DFT results

HfTi₇N₄ in Imm2, (010) face, 10.4 Å film by r²SCAN+SOC => E_vac − E_F 3.60 eV
ThPt2 in I4/mmm, (001) surface, 14.3 Å film by DFT-r2SCAN => E_vac − E_F 3.62 eV
CoO₂, ruthenium substitutional on cobalt in a sheet, 1 in 12 by DFT-r2SCAN => E_vac − E_F 7.89 eV
TaRh₄Al₅ in P4/mmm, (110) face, 8.3 Å film by DFT-r2SCAN => E_vac − E_F 4.67 eV
NbMn2 in P63/mmc, (10-10) surface, 4.1 Å film by DFT-PBEsol => E_vac − E_F 4.20 eV
Y₆ZnSe₅ in C2/m, (010) face, 12.1 Å film by DFT-PBEsol => E_vac − E_F 2.88 eV
VGe₂ in P6₂22, (112̄0) face, 4.0 Å film by BEEF-vdW => E_vac − E_F 4.65 eV
Co₂AgCu in I4/mmm, (100) face, 7.1 Å film by DFT-HSE06 => E_vac − E_F 4.03 eV
Ca₂YGa₆ in P6/mmm, (101̄0) face, 6.3 Å film by HSE12s => E_vac − E_F 3.96 eV
Sc2NS in P63/mmc, (11-20) surface, 8.3 Å film by r²SCAN+D3(BJ) => E_vac − E_F 2.84 eV
Ba₈Mg in I4/mmm, (100) face, 14.2 Å film by DFT-r2SCAN => E_vac − E_F 2.35 eV
Nb2Ru in P-3m1, (11-20) surface, 6.7 Å film by vdW-DF2 => E_vac − E_F 4.26 eV
FePt in C2/m, (100) face, 17.3 Å film by vdW-DF2 => E_vac − E_F 5.02 eV
ZrCu₂Si₂ in I4/mmm, (100) face, 5.6 Å film by DFT-HSE06 (remark: doubtful) => E_vac − E_F 4.50 eV
Pb₅SnS₆ in C2/m, (010) face, 6.2 Å film by vdW-DF3-opt1 (remark: doubtful) => E_vac − E_F 4.02 eV
CoPdSi₄ in R3̄m, (112̄0) face, 3.9 Å film by optB88-vdW => E_vac − E_F 4.61 eV